tetragonal copper zinc tin sulphide in I-4, +2% uniaxial strain parallel to [001] / DFT (PBEsol) / energy relative to the unstrained cell: 1.297 meV/atom / uniaxial stress, positive in tension: 1.095 GPa
Ag4Sn2Se3STe2 in P1 / HSE06 hybrid DFT / calculated band gap: 0.92 eV
monoclinic In$_{3}$BN$_{2}$P$_{2}$ in Pm, at the lattice parameters of Ga$_{3}$BN$_{2}$P$_{2}$ / r2SCAN meta-GGA / density of states within about 0.2 eV of the Fermi level: 0.045 states/eV per atom
rhombohedral In$_{5}$NP$_{2}$As$_{2}$ in R3m, -0.8% isotropic strain within the (0001) plane / DFT (PBEsol) / lowest optical phonon at the zone centre (negative if imaginary): 30.60 cm⁻¹